Computed values

Compound; Space group; Case; Functional; Remark; Result
hexagonal Hf6ZrTi2 (10-10) surface; P6/mmm; 16.8 Å film; vdW-DF3-opt2; -; work function 3.7 eV
rhombohedral Y5C; R-3m; Va_C×, 24-atom cell, Y-rich; DFT (PBEsol); -; formation energy 0.3 eV
monoclinic PdAgO2; P2/m; Va_Pd× (4-fold site), 24-atom cell; HSE06 hybrid DFT; -; "theoretical widest gap near the Fermi level 1.045 eV; theoretical gap between filled and empty levels 0.033 eV"
BaCa3Se4; P4/mmm; (110) surface, 9.2 Å film; HSEsol; -; theoretical band gap 2.9 eV
ScAu2Al; Fm-3m; (110) surface, 9.2 Å film; r2SCAN meta-GGA; -; surface energy 1.2 J/m2
tetragonal Y5NiAu4 (110) surface; P4/mmm; 7.5 Å film; DFT-LDA; -; work function 2.9 eV
monoclinic Sc4FeTe (001) surface; C2/c; 7.6 Å film; r2SCAN meta-GGA; -; density of states within about 0.2 eV of the Fermi level 0.977 states/eV per atom
hexagonal Zr2NiAsP; P6_3/mmc; -; BEEF-vdW; -; density of states within about 0.2 eV of the Fermi level 0.202 states/eV per atom
BaMg2AgSi; I4mm; -; DFT-LDA; doubtful: it includes the strain energy of another functional's geometry; formation energy -0.3 eV/atom
rhombohedral Ga3Al2P2Sb3; R3m; -; r2SCAN meta-GGA; -; density of states within about 0.2 eV of the Fermi level 0.024 states/eV per atom
tetragonal yttrium orthoniobate (001) surface; I4_1/a; 10.9 Å film; HSE06 hybrid DFT; -; ionization potential 8.3 eV
SrScAg2; P4/mmm; Au substituting for Ag, 1 in 16; r²SCAN+SOC; doubtful: it includes the strain energy of another functional's geometry; substitution energy -1.3 eV